First-principles data

Calculations on Te<sub>5</sub>S<sub>3</sub> (space group Pm-3m) with optB88-vdW (remark: doubtful: the cell and its end members may not have kept one structure) yield a ΔE<sub>mix</sub> vs. Pm-3m Te and Pm-3m S of 19.78 meV per atom.